Computed values

Na<sub>3</sub>Ag<sub>3</sub>CuCl<sub>8</sub> (C2/m) / r2SCAN shifted to the HSE06 gap / refractive index at long wavelengths 1.79 / electronic permittivity 3.22 / refractive index at 589 nm 1.95 / birefringence at long wavelengths 0.120 / birefringence at 589 nm 0.249 / onset of direct absorption at 1 per μm 2.08 eV
MnP3O9 (Cc) / r2SCAN+U / bulk over shear modulus 1.64 / longitudinal sound speed 5.78 km/s / transverse sound speed 3.35 km/s / mean sound speed 3.72 km/s / Debye temperature 460 K / minimum lattice thermal conductivity 1.2 W/(m K)
ScHfRh<sub>4</sub>Si<sub>2</sub> (Amm2) / r²SCAN / volume 15.0 Å³/atom
CsTa2S4 (Pnnm) / r2SCAN+rVV10 / field gradient Vzz (Cs) -16.2 ×10²¹ V/m² / field gradient's asymmetry (Cs) 0.36 / quadrupole coupling size (Cs) 1.34 MHz / highest NQR line (Cs) 0.284 MHz / field gradient Vzz (Ta) -9.21 ×10²¹ V/m² / field gradient's asymmetry (Ta) 0.44
Ba<sub>2</sub>Ni<sub>3</sub>CuSi<sub>2</sub> (P3m1) / r²SCAN / colour CIELAB (L*) 76 / colour CIELAB (a*) 0.00 / colour CIELAB (b*) 9 / colour CIELAB (C*) 9
Ag2AlSbSe4 (P1) / r2SCAN+rVV10 / calculated least direct gap with spin-orbit coupling 1.16 eV
Cu3Au-type Pd<sub>3</sub>Sn / r²SCAN / states at the Fermi level per eV per atom of its element (Pd 4d) 0.21 / states at the Fermi level per eV per atom of its element (Sn 5s) 0.055 / states at the Fermi level per eV per atom of its element (Sn 5p) 0.074
Ba<sub>2</sub>Ca<sub>4</sub>Rh (I4/mmm) / r²SCAN / nearest neighbours (Ca–Rh) 2.67 Å / nearest neighbours (Ba–Ca) 4.08 Å
C4H4Br2O2 (Pbca) / r2SCAN+rVV10 / electrons per atom (filled shells, C 2p) 2.4 / band centre from the valence band top (filled shells, C 2p) -5.57 eV / electrons per atom (filled shells, H 1s) 0.6 / band centre from the valence band top (filled shells, H 1s) -5.68 eV / electrons per atom (filled shells, O 2p) 4.5 / band centre from the valence band top (filled shells, O 2p) -3.93 eV
Mg<sub>4</sub>IrPtAl<sub>2</sub> (P-6m2) / r²SCAN / volume 17.6 Å³/atom
MnZrTaO<sub>6</sub> (P4<sub>2</sub>nm) / r2SCAN+U / mean Bader charge (Mn) 1.90 e / mean Bader charge (Zr) 2.70 e / mean Bader charge (Ta) 3.03 e / mean Bader charge (O) -1.27 e
Zr<sub>3</sub>RhPtAuZn<sub>3</sub> (P-6) / r²SCAN / elastic constant (C11) 232 GPa / elastic constant (C12) 113 GPa / elastic constant (C13) 123 GPa / elastic constant (C33) 172 GPa / elastic constant (C44) 68.2 GPa